Calculated properties

At the r2SCAN level, tetragonal Ga$_3$La$_2$MgNi$_4$ (P-4m2, No. 115) shows a spectral width of the indefinite-permittivity range of 0.00 eV and an interband ε$_2$ averaged over 800–2500 nm of 37.
According to r2SCAN, CaMo2B6 (Immm) has a spectral width of the indefinite-permittivity range of 0.00 eV and an interband ε$_2$ averaged over 800–2500 nm of 27.
According to r2SCAN, tetragonal BaScZn$_2$ (P4/mmm, No. 123) has a spectral width of the indefinite-permittivity range of 0.00 eV and an interband ε$_2$ averaged over 800–2500 nm of 24.
At the r2SCAN level, Sc4MgAg5 (P4/mmm) shows a spectral width of the indefinite-permittivity range of 0.00 eV and an interband ε$_2$ averaged over 800–2500 nm of 20.
According to r2SCAN, orthorhombic Al$_2$Ga (Fddd, No. 70) has a spectral width of the indefinite-permittivity range of 0.00 eV and an interband ε$_2$ averaged over 800–2500 nm of 87.
According to r2SCAN, tetragonal Au$_4$Sc$_5$Sn (P4/mmm, No. 123) has a spectral width of the indefinite-permittivity range of 0.00 eV and an interband ε$_2$ averaged over 800–2500 nm of 29.
At the r2SCAN level, hexagonal Ca$_2$Ni$_6$YZn$_9$ (P6/mmm, No. 191) shows a spectral width of the indefinite-permittivity range of 0.00 eV and an interband ε$_2$ averaged over 800–2500 nm of 36.
According to r2SCAN, hexagonal MgPdY (P-62m, No. 189) has a spectral width of the indefinite-permittivity range of 0.00 eV and an interband ε$_2$ averaged over 800–2500 nm of 42.
According to r2SCAN, tetragonal AuLa$_5$ (P4/mmm, No. 123) has a spectral width of the indefinite-permittivity range of 0.00 eV and an interband ε$_2$ averaged over 800–2500 nm of 45.
At the r2SCAN level, tetragonal BaGa$_4$Pd$_4$ (I4/m, No. 87) shows a spectral width of the indefinite-permittivity range of 0.00 eV and an interband ε$_2$ averaged over 800–2500 nm of 42.
According to r2SCAN, orthorhombic BaGa$_5$Pd$_2$ (Immm, No. 71) has a spectral width of the indefinite-permittivity range of 0.00 eV and an interband ε$_2$ averaged over 800–2500 nm of 45.
According to r2SCAN, tetragonal B$_2$Ir$_5$Mg$_2$Pt (P4/mbm, No. 127) has a spectral width of the indefinite-permittivity range of 0.00 eV and an interband ε$_2$ averaged over 800–2500 nm of 27.
According to r2SCAN, monoclinic Ag$_3$Ca$_2$Zn (Cm, No. 8) has a spectral width of the indefinite-permittivity range of 0.00 eV and an interband ε$_2$ averaged over 800–2500 nm of 31.
At the r2SCAN level, ScTi2Cu4 (I4/mmm) shows a spectral width of the indefinite-permittivity range of 0.00 eV and an interband ε$_2$ averaged over 800–2500 nm of 27.
At the r2SCAN level, LaMg4Ir2 (P42/mnm) shows a spectral width of the indefinite-permittivity range of 0.00 eV and an interband ε$_2$ averaged over 800–2500 nm of 41.
At the r2SCAN level, monoclinic In$_5$La$_4$Ni$_2$ (P2/m, No. 10) shows a spectral width of the indefinite-permittivity range of 0.00 eV and an interband ε$_2$ averaged over 800–2500 nm of 41.
According to r2SCAN, triclinic Ag$_3$Ga$_3$Zn$_2$ (P-1, No. 2) has a spectral width of the indefinite-permittivity range of 0.00 eV and an interband ε$_2$ averaged over 800–2500 nm of 44.
At the r2SCAN level, tetragonal Ga$_5$Yb (I4/mmm, No. 139) shows a spectral width of the indefinite-permittivity range of 0.00 eV and an interband ε$_2$ averaged over 800–2500 nm of 41.
According to r2SCAN, tetragonal La$_2$PdSn$_8$ (P4/mmm, No. 123) has a spectral width of the indefinite-permittivity range of 0.00 eV and an interband ε$_2$ averaged over 800–2500 nm of 69.
According to r2SCAN, Ni2PdGa2 (P4/mbm) has a spectral width of the indefinite-permittivity range of 0.00 eV and an interband ε$_2$ averaged over 800–2500 nm of 33.
According to r2SCAN, monoclinic AuGe$_2$Pd (P2$_1$/m, No. 11) has a spectral width of the indefinite-permittivity range of 0.00 eV and an interband ε$_2$ averaged over 800–2500 nm of 55.
At the r2SCAN level, monoclinic Ag$_2$IrMg$_8$ (C2/m, No. 12) shows a spectral width of the indefinite-permittivity range of 0.00 eV and an interband ε$_2$ averaged over 800–2500 nm of 46.
According to r2SCAN, orthorhombic Mo$_2$TaV (Pmma, No. 51) has a spectral width of the indefinite-permittivity range of 0.00 eV and an interband ε$_2$ averaged over 800–2500 nm of 38.
At the r2SCAN level, monoclinic Ir$_2$Zn$_3$ (C2/m, No. 12) shows a spectral width of the indefinite-permittivity range of 0.00 eV and an interband ε$_2$ averaged over 800–2500 nm of 37.
According to r2SCAN, orthorhombic Ag$_7$NO$_{11}$ (Fmm2, No. 42) has a spectral width of the indefinite-permittivity range of 0.00 eV and an interband ε$_2$ averaged over 800–2500 nm of 9.2.
At the r2SCAN level, tetragonal BiMg$_5$Rh$_4$ (P4/mmm, No. 123) shows a spectral width of the indefinite-permittivity range of 0.00 eV and an interband ε$_2$ averaged over 800–2500 nm of 32.
At the r2SCAN level, YScIr (C2/m) shows a spectral width of the indefinite-permittivity range of 0.00 eV and an interband ε$_2$ averaged over 800–2500 nm of 28.
According to r2SCAN, tetragonal Ni$_4$Sb$_3$SnSr$_2$ (P-4m2, No. 115) has a spectral width of the indefinite-permittivity range of 0.00 eV and an interband ε$_2$ averaged over 800–2500 nm of 24.
At the r2SCAN level, MgPtZn (P-6m2) shows a spectral width of the indefinite-permittivity range of 0.39 eV and an interband ε$_2$ averaged over 800–2500 nm of 11.
At the r2SCAN level, tetragonal AuFeNi$_2$ (I4/mmm, No. 139) shows a spectral width of the indefinite-permittivity range of 0.00 eV and an interband ε$_2$ averaged over 800–2500 nm of 32.
At the r2SCAN level, orthorhombic GeHfNb$_2$ (Cmcm, No. 63) shows a spectral width of the indefinite-permittivity range of 0.00 eV and an interband ε$_2$ averaged over 800–2500 nm of 47.
At the r2SCAN level, tetragonal InIr$_5$Sc$_4$ (P4/mmm, No. 123) shows a spectral width of the indefinite-permittivity range of 0.00 eV and an interband ε$_2$ averaged over 800–2500 nm of 59.